Simulation summary

Crystal  Space group  Case  Functional  Remark  (+/0) CTL above the VBM [eV]  Pressure dependence of the (+1/0) level above E_V, d(E_T − E_V)/dP [meV/GPa]  ∂(E_CBM − ε(+1/0))/∂P [meV/GPa]
alpha-quartz SiO2  P3221  N on O's site next to interstitial Na, in its lowest form at each charge  HSE06  not checked against measurements  2.53  33  73